Calculated properties

| Crystal | Space group | System | Theory | Remark | Result |
|---|---|---|---|---|---|
| cobalt disilicide | Fm-3m, no. 225 | cleavage along a (111) plane doped with Ge at Si sites, CaF2-type structure, Ge areal density 2.05 nm⁻² or 1 per 4 in-plane primitive cells, neutral supercell, cut between layers spaced 1.53 Å, Si outermost on both faces, Ge residing on the relaxed cleaved surface | r²SCAN | - | Bader charge on Ge 0.18 e; d_min(Ge-Co) 2.352 Å; signed perpendicular distance Δz of Ge above the outermost atom of the host 0.24 Å |
| clean Ge(100)-p(2×2) surface with asymmetric dimers | - | surface Ge atom (bonded to 3 Ge, and to Si of the adsorbate; 0.5 Å below the adsorbate-free surface's top heavy atom) beside the adsorbed product of the step SiH(NMe2)3 → SiH(NMe2)2* + NMe2*, coverage 0.78 × 10¹⁴ cm⁻² | r2SCAN on r2SCAN+rVV10 geometries | the product may have lower forms | initial-state Bader charge of Ge (no core hole) -0.17 e; Bader charge of Ge with the core hole (hole charge included) -0.66 e |
| added Ge atom in a-Cu50Ta50 | - | relaxation started from the biggest holes in the network, averaged over sites | r²SCAN | a learned potential made the glass | electrons lost by Ge at the lowest-barrier hop's transition state (Bader analysis) -0.49 e; QTAIM atomic volume of Ge at the saddle point of the hop with the smallest migration barrier 16.1 Å^3; magnetic moment of Ge at the saddle point of the jump with the lowest migration barrier 0 Bohr magnetons; d_min(Ge–X), X = any atom, at the lowest-energy-barrier saddle point 2.27 Å |
| pristine Si0.5Ge0.5(100) with buckled dimers in a p(2×2) arrangement | - | surface Ge atom (bonded to Si and 2 Ge, and to Si of the adsorbate; 0.4 Å below the adsorbate-free surface's top heavy atom) beside intact adsorbed Si2Cl6, coverage 0.82 × 10¹⁴ cm⁻² | r2SCAN on r2SCAN+rVV10 geometries | one random arrangement of the alloy; at best metastable, as a reacted form is lower | initial-state Bader charge of Ge (no core hole) -0.10 e; Bader charge of Ge with the core hole (hole charge included) -0.62 e |